- BuPO3H2 adsorbed on amorphous SiO2 with 4.1 F per nm², adsorbed as the whole molecule, 0.69 per square nanometre: rev-vdW-DF2//r²SCAN+rVV10 (remark: not checked against measurements; one small patch, and a learned potential made the glass; the surface is metastable, as it has a lower form) E$_{ads}$ (negative for stable adsorption) -1.17 eV